Simulation summary

1. bixbyite In$_{2}$O$_{3}$ (space group Ia$\bar{3}$, No. 206), Fe$_\text{In}$ defect, S6-symmetric In site, charge +1, 4 unpaired electrons, no free-carrier scattering, 1e20 defects/cm³: r2SCAN + T-matrix and Boltzmann transport (remark: this method missed its lab check on dopants that give free carriers; the defect's scattering is probably a little low; leaves out scattering by the defect's spin or reorientation; the change in the bonds probably reaches beyond the atoms calculated) relative decrease in lattice thermal conductivity κ$_{L}$ at 300 K 10 %, extra thermal resistivity at T = 300 K 8.5 m K/kW
2. initially unpassivated ruthenium (10$\bar{1}$0) surface with chlorine adsorbed to an areal density of 4.4 atoms/nm², 0.92 nm² cell: rev-vdW-DF2//r2SCAN+rVV10 (remark: its electronic state is in doubt; r2SCAN+rVV10 missed its lab check on level shifts; r2SCAN+rVV10's magnetism here may be an artefact) electronic work function 5.51 eV, work function shift with respect to the unmodified surface 0.50 eV
3. monoclinic Ga$_{2}$O$_{3}$, Be$_\text{Ga}$-C$_\text{O}$ pair, charge 0, spin 1/2, on the Ga site with 4 O at a mean 1.84 Å and the O site with 3 Ga at a mean 1.87 Å, about C1 symmetry, nucleus: Be with 3 O at 1.61 to 1.67 Å, part of the defect, 2.35 Å from the atom with the most spin: DD-PBE0 on HSE06 geometries (remark: this charge is never the stable one) isotropic part of the beryllium-9 hyperfine coupling tensor -2.79 MHz, axial component b of the beryllium-9 hyperfine tensor (A∥ = A$_{iso}$ + 2b) -1.69 MHz, ⁹Be nuclear quadrupolar coupling constant C$_{Q}$ 1.68 MHz, ∫(ρ↑ − ρ↓) dV over the atom's Voronoi cell 0.070 electrons
4. Cl/Si(100)-(2×1) with Cl-Si-Si-Cl dimers, etch step (*Si)2(*SiCl)SiCl + HCl(g) → (*Si)2SiCl2 + *SiHCl (HCl breaking the Si-Si dimer bond; doped with As; As in place of a subsurface Si, two bonds from the site), 1.18 nm² cell: HSE06-D3(BJ)//r2SCAN+rVV10 (remark: not checked against measurements; a state is metallic, and so sensitive to the k-mesh; for very heavy doping, and the dopant's effect is uncertain by about 0.1 eV; its electronic state is in doubt) reaction energy ΔE$_{r}$ (product relative to isolated reactants) -0.04 eV
5. 4H-SiC, P$_\text{Si}$-F$_\text{i}$ pair, 4H polytype, charge +1, spin 1/2, on the quasi-cubic site of Si, about C1 symmetry: DFT-HSE06 (remark: this charge is never the stable one) total carbon spin population 0.84 electrons, total fluorine spin population 0.09 electrons, total phosphorus spin population 0.01 electrons, total silicon spin population 0.07 electrons
6. monoclinic HfO2 (space group P21/c), W on Hf's site next to a vacancy of O, charge -2, spin 1, on the O site with 3 Hf at a mean 2.08 Å, about C1 symmetry, nucleus: Hf with 6 O at 2.06 to 2.38 Å and 1 W at 2.75 Å, 2.75 Å from the atom with the most spin: DFT-HSE06 (remark: the ground state is unsure) ∫(ρ↑ − ρ↓) dV over the atom's Voronoi cell 0.019 electrons, spin-up minus spin-down s occupation in the atom's PAW sphere -0.001 electrons, atomic d spin population ρ$_{d}$ (PAW sphere) 0.006 electrons
7. OH-bearing amorphous InGaZnO$_{4}$ in reconstructed form, with OH exchanged for Br at 6.9 per nm², recoil ejection of InBr from the surface, kick along the outward normal to the group InBr as a whole, which has 3 In-O and 2 In-Br bonds to the surface and whose In lies 1.83 Å below the highest atom, 1.16 nm² cell at 0 K, one trajectory after a recoil of 8.896 eV, the departing fragment being the kicked atoms with any ligands that hung on them, less any that have broken away: r2SCAN molecular dynamics (remark: a learned potential made the glass) fragment rise at 20.04 fs 0.58 Å, fragment rise at 38.04 fs 1.05 Å, fragment rise at 59.04 fs 1.53 Å, fragment rise at 83.04 fs 2.00 Å, fragment rise at 116.04 fs 2.54 Å, fragment rise at 152.04 fs 3.02 Å
8. wurtzite ZnO, Ir$_\text{Zn}$ defect, charge +2, spin 1/2, about Cs symmetry, nucleus: Ir with 5 O at 1.92 to 2.07 Å, part of the defect and with the most spin: r2SCAN on HSE06 geometries (remark: transition-metal guests' couplings missed their lab check; sensitive to the k-mesh; rough, as it's sensitive to the k-mesh; the orbital term is left out, and may be large; the isotropic part lacks core polarization; in a test radical the isotropic part was over 25% off the all-electron value) anisotropic ¹⁹³Ir hyperfine constant b (A∥ = a + 2b) -19.1 MHz